DFT results

Formula; Space group; Method; Result
Co12Zr2B7; #174; r²SCAN; volume 9 Å³ per atom
BaZnSe2O6; #14; r2SCAN shifted to the HSE06 gap; "refractive index at long wavelengths 1.80; electronic permittivity 3.25; refractive index at 589 nm 1.83; birefringence at long wavelengths 0.050; birefringence at 589 nm 0.054; Abbe number 38"
AlY5; #65; r²SCAN; "field gradient Vzz (Al) -0.58 ×10²¹ V/m²; field gradient's asymmetry (Al) 0.35; quadrupole coupling size (Al) 2.04 MHz; highest NQR line (Al) 0.599 MHz"
Ru3TiBa4O12; #166; r2SCAN shifted to the HSE06 gap; "refractive index at long wavelengths 2.96; electronic permittivity 8.79; refractive index at 589 nm 2.61; birefringence at long wavelengths 1.162; birefringence at 589 nm 1.157; onset of direct absorption at 1 per μm 1.49 eV"
Ni4Y3Ge4; #71; r²SCAN; "electrons per atom (filled shells, Ge 4p) 3.1; band centre from the Fermi level (filled shells, Ge 4p) -2.98 eV"
AgSrTeBr; #166; r2SCAN+rVV10; "electron mass (in the ab plane) 0.22 m_e; electron mass (along c) 0.38 m_e"
KLi3Ca4Cl12; Im-3; r2SCAN+rVV10; "electron density of states mass 0.45 m_e; effective density of conduction states at 300 K 7.5e+18 per cm³; distance to the next conduction band 0.43 eV; hole mass 3.2 m_e; hole density of states mass 6.3 m_e; effective density of valence states at 300 K 4e+20 per cm³"
Ra2MgF6; I4/mmm; HSE; "calculated least direct gap 8.54 eV; calculated band gap with spin-orbit coupling 8.40 eV; calculated least direct gap with spin-orbit coupling 8.40 eV"
PuTl2CsCl6; #14; r2SCAN+U; formation energy -1.9 eV per atom
PuUK2S6; #14; r2SCAN+rVV10; magnetic moment 0.4 μB per atom
CeLiKSe3; #11; r2SCAN+rVV10; "energy above hull 47 meV/atom; cohesive energy 4.17 eV/atom; density 4.12 g/cm³"
PdTaTi; #129; r²SCAN; "interband ε2 (3 eV) 17; interband ε2 (5 eV) 9.9"
Sn4Ga2Ba3; #12; r²SCAN; "electrons per atom (filled shells, Sn 5s) 1.5; band centre from the Fermi level (filled shells, Sn 5s) -7.28 eV; electrons per atom (filled shells, Sn 5p) 3.2; band centre from the Fermi level (filled shells, Sn 5p) -2.24 eV"
CoCr4V5; #123; r²SCAN; magnetic moment 0.1 μB per atom
NiCN2 (nickel cyanamide); #194; r²SCAN; "field gradient Vzz (N) 1.15 ×10²¹ V/m²; field gradient's asymmetry (N) 0.00; quadrupole coupling size (N) 0.568 MHz; highest NQR line (N) 0.426 MHz"
AlZnHfSc; #99; r²SCAN; "colour CIELAB (L*) 80; colour CIELAB (a*) 0.00; colour CIELAB (b*) 0.00; colour CIELAB (C*) 1"